First-principles data

| compound | symmetry | system | method | work function [eV] |
|---|---|---|---|---|
| TaP(112̄0) surface | P6̄m2, #187 | 13.1 Å thick | RPBE | 4.0 |